Calculated properties

Task: estimate the r2SCAN+rVV10 result for PtBa3S2 [Immm].
Answer: per-axis rms displacement of Ba atoms from equilibrium at 298 K 0.105 Å, per-axis rms displacement of Pt atoms from equilibrium at 298 K 0.120 Å and per-axis rms displacement of S atoms from equilibrium at 298 K 0.108 Å

Q: What does r2SCAN+U give for CoCrF6 [P-1]?
A: The per-axis rms displacement of Co atoms from equilibrium at 298 K is 0.072 Å, the per-axis rms displacement of Cr atoms from equilibrium at 298 K is 0.071 Å and the per-axis rms displacement of F atoms from equilibrium at 298 K is 0.100 Å.

Q: What does r²SCAN give for ZnMn3Cr8S16 [R3m]?
A: The per-axis rms displacement of Zn atoms from equilibrium at 298 K is 0.090 Å, the per-axis rms displacement of Mn atoms from equilibrium at 298 K is 0.088 Å, the per-axis rms displacement of Cr atoms from equilibrium at 298 K is 0.075 Å and the per-axis rms displacement of S atoms from equilibrium at 298 K is 0.080 Å.

Q: What does r²SCAN give for SnCu3 [P6_3/mmc]?
A: The per-axis rms displacement of Cu atoms from equilibrium at 298 K is 0.106 Å and the per-axis rms displacement of Sn atoms from equilibrium at 298 K is 0.086 Å.

Task: estimate the r²SCAN result for Y6TeO12 [R-3].
Answer: per-axis rms displacement of Y atoms from equilibrium at 298 K 0.064 Å, per-axis rms displacement of Te atoms from equilibrium at 298 K 0.051 Å and per-axis rms displacement of O atoms from equilibrium at 298 K 0.076 Å

Task: estimate the r²SCAN result for Er2B2O5Cl2 [Pbam].
Answer: per-axis rms displacement of Er atoms from equilibrium at 298 K 0.088 Å, per-axis rms displacement of B atoms from equilibrium at 298 K 0.093 Å, per-axis rms displacement of O atoms from equilibrium at 298 K 0.110 Å and per-axis rms displacement of Cl atoms from equilibrium at 298 K 0.192 Å

Q: What does r²SCAN give for Al2CTe [I-42d]?
A: The per-axis rms displacement of Al atoms from equilibrium at 298 K is 0.079 Å, the per-axis rms displacement of C atoms from equilibrium at 298 K is 0.074 Å and the per-axis rms displacement of Te atoms from equilibrium at 298 K is 0.075 Å.

Q: What does r²SCAN give for LiAlC2N4 [Pbcn]?
A: The per-axis rms displacement of Li atoms from equilibrium at 298 K is 0.130 Å, the per-axis rms displacement of Al atoms from equilibrium at 298 K is 0.071 Å, the per-axis rms displacement of C atoms from equilibrium at 298 K is 0.077 Å and the per-axis rms displacement of N atoms from equilibrium at 298 K is 0.088 Å.

Q: What does r2SCAN+U give for CrVO4-type VPO4 [Cmcm]?
A: The per-axis rms displacement of V atoms from equilibrium at 298 K is 0.063 Å, the per-axis rms displacement of P atoms from equilibrium at 298 K is 0.059 Å and the per-axis rms displacement of O atoms from equilibrium at 298 K is 0.076 Å.

Task: estimate the r²SCAN result for Sc2Al [P63/mmc].
Answer: per-axis rms displacement of Sc atoms from equilibrium at 298 K 0.096 Å and per-axis rms displacement of Al atoms from equilibrium at 298 K 0.093 Å

Task: estimate the r²SCAN result for CrIn2TeO8 [Cmmm].
Answer: per-axis rms displacement of In atoms from equilibrium at 298 K 0.063 Å, per-axis rms displacement of Cr atoms from equilibrium at 298 K 0.060 Å, per-axis rms displacement of Te atoms from equilibrium at 298 K 0.052 Å and per-axis rms displacement of O atoms from equilibrium at 298 K 0.078 Å

Q: What does r²SCAN give for TiGaSbO6 [P4_2nm]?
A: The per-axis rms displacement of Ga atoms from equilibrium at 298 K is 0.061 Å, the per-axis rms displacement of Ti atoms from equilibrium at 298 K is 0.062 Å, the per-axis rms displacement of Sb atoms from equilibrium at 298 K is 0.052 Å and the per-axis rms displacement of O atoms from equilibrium at 298 K is 0.069 Å.

Task: estimate the r²SCAN result for CuCs2F4 [Cmce].
Answer: per-axis rms displacement of Cs atoms from equilibrium at 298 K 0.133 Å, per-axis rms displacement of Cu atoms from equilibrium at 298 K 0.120 Å and per-axis rms displacement of F atoms from equilibrium at 298 K 0.142 Å

Task: estimate the r²SCAN result for CrP [Pnma].
Answer: per-axis rms displacement of Cr atoms from equilibrium at 298 K 0.063 Å and per-axis rms displacement of P atoms from equilibrium at 298 K 0.067 Å

Q: What does r2SCAN+rVV10 give for LaCs3I6 [P4_2/m]?
A: The per-axis rms displacement of Cs atoms from equilibrium at 298 K is 0.206 Å, the per-axis rms displacement of La atoms from equilibrium at 298 K is 0.151 Å and the per-axis rms displacement of I atoms from equilibrium at 298 K is 0.209 Å.

Task: estimate the r²SCAN result for UCrSe3 [Pnma].
Answer: per-axis rms displacement of Cr atoms from equilibrium at 298 K 0.094 Å, per-axis rms displacement of U atoms from equilibrium at 298 K 0.098 Å and per-axis rms displacement of Se atoms from equilibrium at 298 K 0.095 Å

Task: estimate the r²SCAN result for α-MgH2.
Answer: per-axis rms displacement of Mg atoms from equilibrium at 298 K 0.096 Å and per-axis rms displacement of H atoms from equilibrium at 298 K 0.154 Å

Task: estimate the r²SCAN result for PdBaSi [P2_13].
Answer: per-axis rms displacement of Ba atoms from equilibrium at 298 K 0.101 Å, per-axis rms displacement of Pd atoms from equilibrium at 298 K 0.093 Å and per-axis rms displacement of Si atoms from equilibrium at 298 K 0.096 Å

Task: estimate the r2SCAN+rVV10 result for AcCl3 [P6_3/m].
Answer: per-axis rms displacement of Ac atoms from equilibrium at 298 K 0.099 Å and per-axis rms displacement of Cl atoms from equilibrium at 298 K 0.115 Å

Task: estimate the r²SCAN result for Ru2CaO6 [Pnma].
Answer: per-axis rms displacement of Ca atoms from equilibrium at 298 K 0.077 Å, per-axis rms displacement of Ru atoms from equilibrium at 298 K 0.055 Å and per-axis rms displacement of O atoms from equilibrium at 298 K 0.075 Å

Task: estimate the r2SCAN+U result for KCoPO4·H2O [Pc].
Answer: per-axis rms displacement of K atoms from equilibrium at 298 K 0.130 Å, per-axis rms displacement of Co atoms from equilibrium at 298 K 0.090 Å, per-axis rms displacement of H atoms from equilibrium at 298 K 0.172 Å, per-axis rms displacement of P atoms from equilibrium at 298 K 0.082 Å and per-axis rms displacement of O atoms from equilibrium at 298 K 0.110 Å

Task: estimate the r²SCAN result for Sr3SbBO3 [P63/mmc].
Answer: per-axis rms displacement of Sr atoms from equilibrium at 298 K 0.091 Å, per-axis rms displacement of Sb atoms from equilibrium at 298 K 0.092 Å, per-axis rms displacement of B atoms from equilibrium at 298 K 0.080 Å and per-axis rms displacement of O atoms from equilibrium at 298 K 0.095 Å

Q: What does r²SCAN give for HfGeSe [P4/nmm]?
A: The per-axis rms displacement of Hf atoms from equilibrium at 298 K is 0.063 Å, the per-axis rms displacement of Ge atoms from equilibrium at 298 K is 0.067 Å and the per-axis rms displacement of Se atoms from equilibrium at 298 K is 0.067 Å.

Task: estimate the r2SCAN+U result for RuGaFeO6 [P-31c].
Answer: per-axis rms displacement of Fe atoms from equilibrium at 298 K 0.071 Å, per-axis rms displacement of Ga atoms from equilibrium at 298 K 0.069 Å, per-axis rms displacement of Ru atoms from equilibrium at 298 K 0.056 Å and per-axis rms displacement of O atoms from equilibrium at 298 K 0.072 Å

Task: estimate the r²SCAN result for Zr2O9As2 [Cmce].
Answer: per-axis rms displacement of Zr atoms from equilibrium at 298 K 0.063 Å, per-axis rms displacement of As atoms from equilibrium at 298 K 0.062 Å and per-axis rms displacement of O atoms from equilibrium at 298 K 0.106 Å

Task: estimate the r²SCAN result for Sr3Ta2O8 [C2/c].
Answer: per-axis rms displacement of Sr atoms from equilibrium at 298 K 0.081 Å, per-axis rms displacement of Ta atoms from equilibrium at 298 K 0.066 Å and per-axis rms displacement of O atoms from equilibrium at 298 K 0.087 Å

Task: estimate the r²SCAN result for CrKSe2 [R-3m].
Answer: per-axis rms displacement of K atoms from equilibrium at 298 K 0.124 Å, per-axis rms displacement of Cr atoms from equilibrium at 298 K 0.083 Å and per-axis rms displacement of Se atoms from equilibrium at 298 K 0.088 Å

Task: estimate the r²SCAN result for Ca2P2S6 [P2_1/c].
Answer: per-axis rms displacement of Ca atoms from equilibrium at 298 K 0.124 Å, per-axis rms displacement of P atoms from equilibrium at 298 K 0.095 Å and per-axis rms displacement of S atoms from equilibrium at 298 K 0.113 Å

Q: What does r²SCAN give for BiB2O5H [P3_1]?
A: The per-axis rms displacement of Bi atoms from equilibrium at 298 K is 0.091 Å, the per-axis rms displacement of H atoms from equilibrium at 298 K is 0.151 Å, the per-axis rms displacement of B atoms from equilibrium at 298 K is 0.076 Å and the per-axis rms displacement of O atoms from equilibrium at 298 K is 0.093 Å.

Task: estimate the r²SCAN result for Pb2(CO3)F2 [Pbcn].
Answer: per-axis rms displacement of Pb atoms from equilibrium at 298 K 0.111 Å, per-axis rms displacement of C atoms from equilibrium at 298 K 0.112 Å, per-axis rms displacement of O atoms from equilibrium at 298 K 0.147 Å and per-axis rms displacement of F atoms from equilibrium at 298 K 0.131 Å

Task: estimate the r²SCAN result for BiPtSc [F-43m].
Answer: per-axis rms displacement of Sc atoms from equilibrium at 298 K 0.078 Å, per-axis rms displacement of Pt atoms from equilibrium at 298 K 0.078 Å and per-axis rms displacement of Bi atoms from equilibrium at 298 K 0.073 Å

Task: estimate the r²SCAN result for Rh2LaP2 [P4/nmm].
Answer: per-axis rms displacement of La atoms from equilibrium at 298 K 0.068 Å, per-axis rms displacement of Rh atoms from equilibrium at 298 K 0.071 Å and per-axis rms displacement of P atoms from equilibrium at 298 K 0.072 Å